A Tc-on-Al substitution in sapphire (aluminum oxide) (charge +3, spin 1/2, about C1 symmetry, nucleus: Al with 6 O at 1.81 to 2.08 Å, 3.61 Å from the atom with the most spin) was studied in HSE06, where its ²⁷Al quadrupolar coupling constant equals 4.69 MHz, its nuclear quadrupole coupling asymmetry η equals 0.12, its spin-up minus spin-down electron count in the atom's Voronoi cell equals 0.004 electrons, its site-projected net spin of s character (PAW sphere) equals 0.001 electrons, its net p-electron spin within the atom's projector augmented-wave sphere equals 0.001 electrons and its d-orbital spin population in the atom's PAW sphere equals 0.001 electrons.
A Fe-on-Al substitution in wurtzite aluminum nitride (charge -1, spin 2, about Cs symmetry, nucleus: Al with 4 N at 1.84 to 1.91 Å, 3.1 Å from the atom with the most spin, mean of 2 alike) was studied in PBEsol on HSE06 geometries (remark: not a gapped ground state in this method), where its ²⁷Al quadrupolar coupling constant equals -4.13 MHz and its spin-up minus spin-down electron count in the atom's Voronoi cell equals 0.013 electrons.